Computed values

SrRuTeO6 [P312], -2.4% uniaxial strain along [0001], other dimensions held | HSE06 | mean nearest-neighbour (NN) spacing: 1.998 angstrom | shortest Ru–neighbor distance in the first coordination shell: 1.982 angstrom | maximum first-shell Ru–neighbour separation r_max: 1.982 angstrom
Heusler Co2MnGa [Fm-3m], +2% biaxial strain in the (111) plane, other dimensions held | r2SCAN | mean nearest-neighbour (NN) spacing: 2.457 angstrom | shortest Ga–neighbor distance in the first coordination shell: 2.457 angstrom | maximum first-shell Ga–neighbour separation r_max: 2.502 angstrom
MgGa2Se4 [Fd-3m], on the lattice of MgSc2Se4 | HSE06 | mean nearest-neighbour (NN) spacing: 2.658 angstrom | mean bond length between the Ga site and its 6 nearest neighbours: 2.664 angstrom
Al2InGa2As5 [Cm], +2.4% biaxial strain in the (010) plane, other dimensions held | HSE06 | mean nearest-neighbour (NN) spacing: 2.516 angstrom | shortest In–neighbor distance in the first coordination shell: 2.630 angstrom | maximum first-shell In–neighbour separation r_max: 2.680 angstrom
InGaSeTe [P3m1], -1.5% biaxial strain in the (0001) plane, other dimensions held | r2SCAN+D3(BJ) | mean nearest-neighbour (NN) spacing: 2.614 angstrom | shortest Se–neighbor distance in the first coordination shell: 2.534 angstrom | maximum first-shell Se–neighbour separation r_max: 2.634 angstrom
TiIr3 [Pm-3m], on the lattice of TiNi3 | r2SCAN | mean nearest-neighbour (NN) spacing: 2.526 angstrom | mean bond length between the Ir site and its 12 nearest neighbours: 2.526 angstrom
In2Ga2AlP5 [I-4m2], on the lattice of In2Ga2AlAs5 | r2SCAN | mean nearest-neighbour (NN) spacing: 2.502 angstrom | mean bond length between the P site and its 4 nearest neighbours: 2.532 angstrom
InAlCl6 [C2], +1% biaxial strain in the (001) plane, other dimensions held | HSE06+D3 | mean nearest-neighbour (NN) spacing: 2.359 angstrom | shortest Cl–neighbor distance in the first coordination shell: 2.331 angstrom | maximum first-shell Cl–neighbour separation r_max: 2.532 angstrom
SrZnAg [P-6m2], on the lattice of SrAuAg | r2SCAN | mean nearest-neighbour (NN) spacing: 2.954 angstrom | mean bond length between the Zn site and its 3 nearest neighbours: 2.735 angstrom
SnZrCl6 [R-3], on the lattice of SnZrBr6 | HSE06 | mean nearest-neighbour (NN) spacing: 2.533 angstrom | mean bond length between the Cl site and its 2 nearest neighbours: 2.688 angstrom
Sr4ZnIn [P4/mmm], +2.4% uniaxial strain along [001], other dimensions held | r2SCAN | mean nearest-neighbour (NN) spacing: 3.451 angstrom | shortest Zn–neighbor distance in the first coordination shell: 3.397 angstrom | maximum first-shell Zn–neighbour separation r_max: 3.397 angstrom
BaPbSO6 [P312], on the lattice of RaPbSO6 | HSE06 | mean nearest-neighbour (NN) spacing: 1.855 angstrom | mean bond length between the Ba site and its 6 nearest neighbours: 2.747 angstrom
MgCd4Te2Se3 [P1], on the lattice of MgZn4Te2Se3 | PBEsol | mean nearest-neighbour (NN) spacing: 2.491 angstrom | mean bond length between the Cd site and its 4 nearest neighbours: 2.567 angstrom
ordered Mg0.75Cd0.25O [Imm2], on the lattice of Mg3ZnO4 | PBEsol | mean nearest-neighbour (NN) spacing: 1.983 angstrom | mean bond length between the Cd site and its 5 nearest neighbours: 2.154 angstrom
Rb2P2SO5 [Imm2], on the lattice of Cs2P2SO5 | PBEsol | mean nearest-neighbour (NN) spacing: 1.905 angstrom | average Rb-site bond length (first coordination sphere): 3.620 angstrom
MnPt8 [I4/mmm], +4.5% shear strain between [100] and [001] | r2SCAN | mean nearest-neighbour (NN) spacing: 2.713 angstrom | shortest Pt–neighbor distance in the first coordination shell: 2.705 angstrom | maximum first-shell Pt–neighbour separation r_max: 2.877 angstrom